A Si–vacancy defect pair (SiGa–VGa) in InGaZnO4 [No. 10] (Ga and Zn ordered in rows, charge -2) was studied in r2SCAN, where its net Bader charge of one oxygen atom located 1.1 Å from the centre of the defect equals -1.50 e, its net Bader charge of one oxygen atom located 2.3 Å from the centre of the defect equals -1.51 e, its net Bader charge of one oxygen atom located 2.4 Å from the centre of the defect equals -1.49 e, its net Bader charge of one oxygen atom located 2.6 Å from the centre of the defect equals -1.23 e, its net Bader charge of one zinc atom located 2.7 Å from the centre of the defect equals 1.35 e and its net Bader charge of one oxygen atom located 2.7 Å from the centre of the defect equals -1.25 e.
the gas-phase dissociative electron attachment e⁻ + GeH2(NCMe) → GeH(NCMe)⁻ (as loosely held pieces) + H (NCMe: acetonitrile) was studied in CCSD(T)//ωB97X-D3(BJ) (remark: not checked against measurements), where its 0 K thermochemical limit for the reaction equals 1.95 eV.
The reaction O-H* + Hf(NMe2)4 → O-Hf(NMe2)3* + HNMe2 (Hf(NMe2)4 = tetrakis(dimethylamido)hafnium) at a full inhibitor layer of benzenethiol (bound by PhSH + OH* → C6H5S* + H2O; 4.2 per nm²), less one molecule per cell, on amorphous HfO2 with 6.7 OH per 100 Å² of surface (1.19 nm² cell, gas at 10 Pa) was studied in transition-state theory on rev-vdW-DF2//r²SCAN+rVV10 (remark: not checked against measurements; a surface atom is drawn up, over an unknown barrier; from a constrained structure, not a true saddle; one patch of a glass that a learned potential made; with estimated vibrations), where its log10 of the first-order rate constant for reaction of the adsorbed species, in s⁻¹, at 250 °C equals -4.9.
Within RPBE//rev-vdW-DF2, C2H5(ads) → CH3(ads) + CH2(ads) on PtSi(011) with Si termination, axes b < a < c is found to have an activation energy from the adsorbed reactant of 2.64 eV.
Within PBEsol on HSE06 geometries, a vacant Zr site (VZr) in ordered Hf0.5Zr0.5O2 [No. 7] (polar orthorhombic phase, Hf and Zr in alternate (001) planes, charge -1, spin 1/2, about C1 symmetry, nucleus: O with 1 O at 1.32 Å, 1 Zr at 2.29 Å and 1 Hf at 2.38 Å, 1.32 Å from the atom with the most spin) (remark: the state is in doubt) is found to have an a_iso(¹⁷O) of -23.2 MHz, an electron–nuclear dipolar coupling constant T for ¹⁷O (A∥ = A_iso + 2T) of -58.1 MHz, an oxygen-17 quadrupole coupling constant (QCC) of -13.3 MHz and a N↑ − N↓ in the atom's Voronoi cell of 0.341 electrons.
the dissociation of gaseous (InBr3)2 into its monomers was studied in PBE0-D3(BJ)//ωB97X-D3(BJ) (remark: not checked against measurements), where its bond dissociation energy at 0 K equals 1.18 eV.
the short-circuited TaN(111)/wz-Al0.75Sc0.25N(0001)/TaN(111) heterostructure with each electrode terminated by its N plane (8 cation planes thick, ordered alloy with zigzag chains of the rarer cation, rock-salt TaN strained to fit the film, abrupt single-domain model) was studied in r²SCAN+rVV10 (remark: not checked against measurements), where its minimum principal strain of the electrode matched to the film (tensile positive) equals 3.4 % and its maximum principal strain of the electrode matched to the film (tensile positive) equals 4.1 %.
LiSr2Ge3 [No. 69] (r2SCAN structure, axes a < b < c) was studied in PBEsol + Boltzmann transport with a constant relaxation time (remark: the same calculation in r2SCAN missed its lab check on Hall coefficients for a constant mean free path; the mean Hall coefficient's sign depends on the scattering that is assumed; so anisotropic that a polycrystal's value can lie far from the mean), where its ordinary low-field Hall coefficient R_H for B ∥ a at 295 K (negative for electrons) equals -0.562 ×10⁻¹⁰ m³/C, its ordinary low-field Hall coefficient R_H for B ∥ b at 295 K (negative for electrons) equals -26.1 ×10⁻¹⁰ m³/C, its 295 K low-field ordinary Hall coefficient (B along c, electrons negative, holes positive) equals 27.9 ×10⁻¹⁰ m³/C and its ordinary Hall coefficient R_0 in the weak-field limit at 295 K, averaged over directions (negative for electron-like carriers) equals 0.414 ×10⁻¹⁰ m³/C.